First-principles data

gaseous InBr3(py)⁺, doublet, cation of: tribromo(pyridine)indium | ωB97X-D3(BJ) | shortest center-to-ligand In-Br distance: 2.389 Å | largest In–Br separation between centre and ligand: 2.535 Å | d(In–N): 2.161 Å | smallest Br–In–Br bond angle: 70 deg | maximum bond angle θ(Br-In-Br): 129 deg | smallest Br–In–N bond angle: 105 deg
a-WO3 with 4.1 OH/nm² (W native oxide model), reaction O-H* + MoOCl4 → O-MoCl4(OH)*, 1.46 nm² periodic slab model | r²SCAN+rVV10 (remark: not checked against measurements; one patch of a glass that a learned potential made; other bonds change too) | energy of the adsorbed products relative to the separated reactants: -0.30 eV
F replacing N in the TiN(001)/m-HfO2(010)/TiN(001) stack with 3.7 additional O per square nanometre, outermost electrode layer at interface 1, site coordinated by 5 Ti, 9.4×10¹³ cm⁻² | r2SCAN meta-GGA (remark: one site in one model; only its sign was checked against measurements) | electron barrier shift (positive for an increase in effective work function): 0.00 eV
C (Fd-3m), Nb substitutional, Nb relaxes away from the ideal site, net defect charge +1, phonon scattering by carriers not included | r²SCAN + T-matrix and Boltzmann transport (remark: this method missed its lab check on dopants that give free carriers) | κL at 300 K with 1 × 10¹⁷ defects/cm³: 2310 W/(m·K) | kL (300 K, defect conc. 1e18 cm⁻³): 2100 W/(m·K) | lattice heat conductivity for 1 × 10¹⁹ defects per cubic centimeter at 300 K: 1310 W/(m·K) | phononic thermal conductivity at 300 K with 1 × 10²⁰ defects per cubic centimeter: 422 W/(m·K)